DFT results

According to r²SCAN+rVV10 on rev-vdW-DF2 geometries, an ordered monolayer of the sulfonic acid C6H6O3S (R-SO3H → RSO3* + ½ H2, R = phenyl) on bare TiN(100) (remark: this kind of calculation missed its lab check) has an energetically most favorable coverage on a per-molecule basis (out of 3.2, 3.74 and 4.48) of 3.20 molecules/nm².
According to optB88-vdW on rev-vdW-DF2 geometries, an ordered monolayer of the phosphonic acid C6H6F9O3P (R-PO(OH)2 → RPO3H* + H*, R = 1H,1H,2H,2H-perfluorohexyl, H* on a surface anion) on bare w-ZnO(10-10) (remark: this kind of calculation missed its lab check) has an energetically most favorable coverage on a per-molecule basis (out of 1.99, 2.39 and 2.98) of 2.98 molecules/nm².
At the r²SCAN+rVV10 on rev-vdW-DF2 geometries level, an ordered monolayer of the amine C8H19N (R-NH2 → RNH2*, R = octyl) on unfunctionalized RuO2(110) (remark: this kind of calculation missed its lab check; r2SCAN+rVV10's magnetism here may be an artefact; at one density or more, without spin, though the layer may be magnetic) shows an energetically most favorable coverage on a per-molecule basis (out of 2.55, 3.4 and 5.1) of 2.55 molecules/nm².
According to rev-vdW-DF2, an ordered monolayer of the amine C18H39N (R-NH2 → RNH2*, R = octadecyl) on bare tetragonal SrTiO3(001), TiO2-ended (remark: this kind of calculation missed its lab check) has a packing density with the lower energy per molecule (3.3 vs. 4.95) of 3.30 molecules/nm².
At the rev-vdW-DF2 level, an ordered monolayer of the amine C12H27N (R-NH2 → RNH2*, R = dodecyl) on Ni(111) (clean surface) (remark: this kind of calculation missed its lab check) shows an energetically most favorable coverage on a per-molecule basis (out of 3.85, 4.81 and 5.5) of 3.85 molecules/nm².
According to r²SCAN+rVV10 on rev-vdW-DF2 geometries, an ordered monolayer of the carboxylic acid C9H18O2 (R-COOH → RCOO* + ½ H2, R = octyl) on Ir(111) (clean surface) (remark: this kind of calculation missed its lab check) has an energetically most favorable coverage on a per-molecule basis (out of 3.93, 4.49 and 5.24) of 3.93 molecules/nm².
According to BEEF-vdW on rev-vdW-DF2 geometries, an ordered monolayer of the amine C4H11N (R-NH2 → RNH2*, R = butyl) on bare ZrN(100) (remark: this kind of calculation missed its lab check) has an energetically most favorable coverage on a per-molecule basis (out of 3.18, 3.82 and 4.77) of 3.18 molecules/nm².
At the optB88-vdW on rev-vdW-DF2 geometries level, an ordered monolayer of the amine C18H39N (R-NH2 → RNH2*, R = octadecyl) on Re(0001) (clean surface) (remark: this kind of calculation missed its lab check) shows an energetically most favorable coverage on a per-molecule basis (out of 3.81, 4.36 and 5.08) of 3.81 molecules/nm².
According to BEEF-vdW on rev-vdW-DF2 geometries, an ordered monolayer of the sulfonic acid C8H18O3S (R-SO3H → RSO3* + H*, R = octyl, H* on a surface anion) on adsorbate-free β-phase Ga2O3(010) (remark: this kind of calculation missed its lab check) has an energetically most favorable coverage on a per-molecule basis (out of 1.46, 2.91 and 4.37) of 1.46 molecules/nm².
According to optB88-vdW on rev-vdW-DF2 geometries, an ordered monolayer of the thiol C4H10S (R-SH → RS* + ½ H2, R = butyl) on Pd(111) (clean surface) (remark: this kind of calculation missed its lab check; r2SCAN+rVV10's magnetism here may be an artefact) has an energetically most favorable coverage on a per-molecule basis (out of 3.81, 4.36 and 5.09) of 3.81 molecules/nm².
According to rev-vdW-DF2, an ordered monolayer of the phosphonic acid C18H39O3P (R-PO(OH)2 → RPO3H* + ½ H2, R = octadecyl) on Ru(0001) (clean surface) (remark: this kind of calculation missed its lab check) has an energetically most favorable coverage on a per-molecule basis (out of 3.17, 3.97 and 4.54) of 4.54 molecules/nm².
According to rev-vdW-DF2, an ordered monolayer of the thiol C10H5F17S (R-SH → RS* + ½ H2, R = 1H,1H,2H,2H-perfluorodecyl) on bare Rh(111) (remark: this kind of calculation missed its lab check) has an energetically most favorable coverage on a per-molecule basis (out of 2.3, 2.68 and 3.22) of 2.68 molecules/nm².
According to optB88-vdW on rev-vdW-DF2 geometries, an ordered monolayer of the phosphonic acid C6H7O3P (R-PO(OH)2 → RPO3H* + ½ H2, R = phenyl) on bare TiC(100) (remark: this kind of calculation missed its lab check) has an energetically most favorable coverage on a per-molecule basis (out of 3.06, 3.57 and 4.29) of 3.57 molecules/nm².
According to BEEF-vdW on rev-vdW-DF2 geometries, an ordered monolayer of the phosphonic acid C18H39O3P (R-PO(OH)2 → RPO3H* + ½ H2, R = octadecyl) on bare Nb(110) (remark: this kind of calculation missed its lab check) has an energetically most favorable coverage on a per-molecule basis (out of 3.72, 4.34 and 5.21) of 3.72 molecules/nm².
At the optB88-vdW on rev-vdW-DF2 geometries level, an ordered monolayer of the alkyne C14H26 (Ge-H* + R-C≡CH → Ge-CH=CHR*, R = dodecyl) on Ge(111) with every atop Ge site capped by one H atom (remark: this kind of calculation missed its lab check) shows a packing density with the lower energy per molecule (3.61 vs. 4.81) of 4.81 molecules/nm².
According to BEEF-vdW on rev-vdW-DF2 geometries, an ordered monolayer of the thiol C12H23F3S (R-SH → RS* + ½ H2, R = 12,12,12-trifluorododecyl) on Al(111) (clean surface) (remark: this kind of calculation missed its lab check) has an energetically most favorable coverage on a per-molecule basis (out of 3.63, 4.15 and 4.84) of 3.63 molecules/nm².
According to BEEF-vdW on rev-vdW-DF2 geometries, an ordered monolayer of the thiol C6HF5S (R-SH → RS* + ½ H2, R = pentafluorophenyl) on Ag(111) (clean surface) (remark: this kind of calculation missed its lab check; without the metal adatoms that real thiolates bind) has an energetically most favorable coverage on a per-molecule basis (out of 2.78, 3.47 and 3.97) of 2.78 molecules/nm².
At the rev-vdW-DF2 level, an ordered monolayer of the alcohol C10H5F17O (R-OH → RO* + ½ H2, R = 1H,1H,2H,2H-perfluorodecyl) on bare W(110) (remark: this kind of calculation missed its lab check) shows an energetically most favorable coverage on a per-molecule basis (out of 2.36, 2.83 and 3.54) of 2.83 molecules/nm².
According to rev-vdW-DF2, an ordered monolayer of the phosphonic acid C18H39O3P (R-PO(OH)2 → RPO3* + H2, R = octadecyl) on Au(111) (clean surface) (remark: this kind of calculation missed its lab check; without the herringbone reconstruction) has an energetically most favorable coverage on a per-molecule basis (out of 3.43, 3.92 and 4.58) of 3.92 molecules/nm².
According to rev-vdW-DF2, an ordered monolayer of the alkene C13H27N (Si-H* + R-CH=CH2 → Si-CH2CH2R*, R = 11-aminoundecyl) on Si(111) with every atop Si site capped by one H atom (remark: this kind of calculation missed its lab check) has an energetically most favorable coverage on a per-molecule basis (out of 3.13, 3.91 and 5.21) of 3.91 molecules/nm².
According to BEEF-vdW on rev-vdW-DF2 geometries, an ordered monolayer of the phosphonic acid C2H7O3P (R-PO(OH)2 → RPO3H* + ½ H2, R = ethyl) on Pt(111) (clean surface) (remark: this kind of calculation missed its lab check; at one density or more, includes a rearrangement of the surface) has an energetically most favorable coverage on a per-molecule basis (out of 3.75, 4.28 and 5) of 3.75 molecules/nm².
At the r²SCAN+rVV10 on rev-vdW-DF2 geometries level, an ordered monolayer of the carboxylic acid C8H8O2 (R-COOH → RCOO* + ½ H2, R = benzyl) on bare Ta(110) (remark: this kind of calculation missed its lab check; at one density or more, a carboxylate has bent over, and binds through its carbon too) shows an energetically most favorable coverage on a per-molecule basis (out of 3.72, 4.35 and 5.21) of 3.72 molecules/nm².
According to BEEF-vdW on rev-vdW-DF2 geometries, an ordered monolayer of the phosphonic acid C11H25O3P (R-PO(OH)2 → RPO3H* + ½ H2, R = undecyl) on unfunctionalized RuAl(110) (remark: this kind of calculation missed its lab check; r2SCAN+rVV10's magnetism here may be an artefact) has a packing density with the lower energy per molecule (3.19 vs. 3.99) of 3.19 molecules/nm².
According to rev-vdW-DF2, an ordered monolayer of the alcohol C8H18O (R-OH → RO* + H*, R = octyl, H* on a surface anion) on adsorbate-free rutile-type TiO2(110) (remark: this kind of calculation missed its lab check; sensitive to the slab's thickness; at one density or more, protons moved, so the layer isn't quite the equation's product) has an energetically most favorable coverage on a per-molecule basis (out of 2.61, 3.49 and 5.23) of 3.49 molecules/nm².
According to r²SCAN+rVV10 on rev-vdW-DF2 geometries, an ordered monolayer of the carboxylic acid C12H24O2 (R-COOH → RCOO* + H*, R = undecyl, H* on a surface anion) on unfunctionalized GaN(10-10) (remark: this kind of calculation missed its lab check) has an energetically most favorable coverage on a per-molecule basis (out of 2.43, 3.04 and 4.06) of 2.43 molecules/nm².
According to BEEF-vdW on rev-vdW-DF2 geometries, an ordered monolayer of the thiol C11H22S (R-SH → RS* + H*, R = undec-10-enyl, H* on a surface anion) on (-111) face of bare monoclinic ZrO2 (remark: this kind of calculation missed its lab check; at one density or more, protons moved, so the layer isn't quite the equation's product) has a packing density with the lower energy per molecule (2.25 vs. 4.51) of 2.25 molecules/nm².
According to optB88-vdW on rev-vdW-DF2 geometries, an ordered monolayer of the phosphonic acid C4H11O3P (R-PO(OH)2 → RPO3H* + ½ H2, R = butyl) on unfunctionalized NiAl(110) (remark: this kind of calculation missed its lab check) has a packing density with the lower energy per molecule (3.46 vs. 4.33) of 4.33 molecules/nm².